DFT results

With r²SCAN, we obtain for Zr₄AsTe₅ in C2/m, no. 12 a modulus of rigidity of 36 GPa and a Young's modulus of 88 GPa. With r²SCAN, we obtain for PbFCl-type neodymium oxide chloride a largest principal value of the r2SCAN BTE lattice thermal conductivity tensor at 300 K of 7.78 W/m-K. Calculations on CsPO₂N₂H₄ in P4₃2₁2, no. 96 with r²SCAN yield an enthalpy of formation of -1.16 eV/atom. With r²SCAN, we obtain for LiTi₃O₆ in C2/m, no. 12 a K0 of 167 GPa.